Q: What does rev-vdW-DF2 give for the reaction Ru(cymene)(chd)* → Ru(chd)* + cymene* on Ru(10-15) precovered with 5.9 O per nm² (1.69 nm² cell, chd: 1,3-cyclohexadiene, cymene: p-cymene) (remark: this method missed its lab check on clean surfaces' barriers; the barrier may be far too high, as the path may not begin at the reactant's lowest pose; the layer rearranges into a higher form than its reference, and a lower one may exist; the search may have missed a lower arrangement of the layer; the path may rise further; only an estimate, as no saddle converged)?
A: The energy of the transition state relative to the gas-phase reactant is -2.53 eV.

Task: estimate the RPBE//rev-vdW-DF2 result for H loss from adsorbed CH3CH2OH to give CH2CH2OH* and H* on Mo(110) after preadsorption of 2.3 C5H5 per nm² (1.75 nm² cell) (remark: any barrier to entering the layer is left out).
Answer: energy of the transition state relative to the gas-phase reactant 1.39 eV

Q: What does rev-vdW-DF2 give for the reaction CH3CH(CH3)OH* → CH3CH(CH3)O* + H* on Ir(111) precovered with 2.9 PF3 per nm² (1.03 nm² cell) (remark: this method missed its lab check on clean surfaces' barriers; any barrier to entering the layer is left out)?
A: The energy of the transition state relative to the gas-phase reactant is -0.20 eV.

Q: What does optB88-vdW//rev-vdW-DF2 give for H loss from adsorbed CH3CH(CH3)OH to give CH3CH(CH2)OH* and H* on Rh(111) after preadsorption of 1.9 C5H5 per nm² (1.57 nm² cell) (remark: the same calculation in rev-vdW-DF2 missed its lab check on clean surfaces' barriers; any barrier to entering the layer is left out)?
A: The energy of the transition state relative to the gas-phase reactant is 0.01 eV.